orthorhombic PdSi(011) on an orthorhombic BaSiO3(001) substrate; r2SCAN+rVV10; d_min (film–substrate): 1.74 angstrom; potential step due to the interface dipole: 3.35 eV
orthorhombic PtGe2(010) contact to orthorhombic Ba3P4(010); r2SCAN+rVV10 with HSE06 band edges (remark: this method failed a lab check: a barrier's change between two metals on one substrate); electron injection barrier: 0.43 eV; hole injection barrier: 0.64 eV
interface between amorphous Si0.8Al0.2O1.9 and Si; r2SCAN with hybrid band edges (remark: a learned potential made the glass; this method failed its lab check); conduction band discontinuity (Si0.8Al0.2O1.9 relative to Si): 2.781 eV; valence band discontinuity (barrier for holes): 5.078 eV
hexagonal Ti2AlC(0001) on a cubic SiGe(110) substrate; r2SCAN+rVV10; d_min (film–substrate): 2.46 angstrom; potential step due to the interface dipole: -0.04 eV
tetragonal SnO2(110) on a cubic SiC2N4(110) substrate; r2SCAN+rVV10; work of separation: 0.21 J/m2; d_min (film–substrate): 2.10 angstrom; potential step due to the interface dipole: 2.65 eV
Sb in place of Si at the interface of PtSi(110) on Si(111), 1.3×10¹⁴ per cm²; r2SCAN (remark: an idealized interface; this method failed its lab check); energy difference ΔE for Si-site substitution in bulk-like Si, measured from the main interface site: 1.10 eV; energy change on moving the solute from the main interface site to a substitutional site in the 6th Si atomic layer: 1.01 eV; energy change on moving the impurity from the main interface site to a substitutional site in the third atomic layer of Si: 0.79 eV; relative energy E_rel on a lattice site in the 1st atomic plane of Si (main interface site taken as zero): 0.46 eV; relative energy when substituting for Si in the first PtSi atomic layer (main interface site = 0): 0.00 eV; ΔE (substituting for Si in bulk PtSi, relative to the main interface site): 1.55 eV
F-43m InP(110) on F-43m BeTe(110); r2SCAN+rVV10 with HSE06 band edges (remark: this method missed its lab check); conduction band offset of InP with respect to BeTe: -1.12 eV
Nb4N5 on AlP(001); r2SCAN; γ_int: 1.18 J/m2
tetragonal MoSi2(101) contact to cubic CdSe(110); r2SCAN+rVV10 with HSE06 band edges (remark: this method failed a lab check: a barrier's change between two metals on one substrate); electron injection barrier: -0.37 eV; hole injection barrier: 1.76 eV
Ta(110)/HfO2(210) (polar orthorhombic hafnia type) interface; r2SCAN+rVV10 (remark: this method failed a lab check: a work of adhesion's change between two substrates); work of separation: 1.88 J/m2; W_ad (capped at 2γ_metal): 1.88 J/m2; Young's contact angle: 110 deg
Ti5Si3/Si(100), with Sn segregated at the interface; r2SCAN with HSE06 band edges (remark: this method failed its lab check); electron injection barrier: 0.30 eV; hole injection barrier: 0.82 eV
tetragonal Ta2Ni(110) on a SiO2(101) [P41212] substrate; r2SCAN+rVV10; d_min (film–substrate): 2.12 angstrom; potential step due to the interface dipole: -2.07 eV
Al(111)/CrB-structured YSi(010) interface; r2SCAN+rVV10; separation between the metal and substrate slabs: 2.42 angstrom
P-4m2 AlGaAs2(112) [zincblende (110)] on P-4m2 InGaAs2(112) [zincblende (110)], fit 2; r2SCAN+rVV10; work of separation: 1.65 J/m2; closest approach of atoms across the junction: 2.45 angstrom; interface dipole barrier: 0.12 eV
Si0.0625Ge0.9375/Hg0.125Zn0.875Se, strained to Ge (110); HSE06 + spin-orbit coupling; valence band offset of Si0.0625Ge0.9375 with respect to Hg0.125Zn0.875Se: 1.201 eV; theoretical bandgap of Si0.0625Ge0.9375: 0.740 eV; theoretical bandgap of Hg0.125Zn0.875Se: 1.851 eV
amorphous SiO2/largely crystalline HfO2 with a layer of Ga oxide at 10.9×10¹⁴ cations/cm²; r2SCAN with HSE06's opening (remark: a learned potential made the glass; this method failed its lab check); theoretical slab band gap: 4.572 eV
bilayer with MgAl2S4 on top of ZrS3; r2SCAN+rVV10 with HSE06 band edges; conduction band offset of MgAl2S4 with respect to ZrS3: 1.685 eV
Ru(0001) on In2O3(0001) (corundum structure); r2SCAN+rVV10; separation between the metal and substrate slabs: 2.31 angstrom
R32 Ni3S2(10-11) on Fm-3m ZrN(100); r2SCAN+rVV10; work of separation: 1.96 J/m2; d_min (film–substrate): 1.94 angstrom; contact potential difference (CPD): 2.54 eV
Os3Bi on amorphous ZrO2; r2SCAN with HSE06 band edges (remark: a learned potential made the glass; doubtful); hole injection barrier: 3.659 eV
monoclinic CoGe(100) on a trigonal SrSb2O6(10-11) substrate; r2SCAN+rVV10 (remark: this method failed a lab check: work of separation); work of separation: 1.51 J/m2
antiperovskite Ti3AlN(100) contact to zircon-type ZrSiO4(110); r2SCAN+rVV10 with HSE06 band edges (remark: this method failed a lab check: a barrier's change between two metals on one substrate); electron injection barrier: 1.33 eV; hole injection barrier: 5.16 eV
β-Al1.5In0.25Ga0.25O3/β-AlIn0.25Ga0.75O3 on β-Al1.5In0.25Ga0.25O3(001); a dielectric-dependent hybrid + spin-orbit coupling (remark: this method failed a lab check: barrier for holes); valence band offset of β-Al1.5In0.25Ga0.25O3 with respect to β-AlIn0.25Ga0.75O3: -0.154 eV
tetragonal TiAl(001) on a cubic MgPd(100) substrate; r2SCAN+rVV10; work of separation: 4.16 J/m2; d_min (film–substrate): 2.45 angstrom; contact potential difference (CPD): 0.13 eV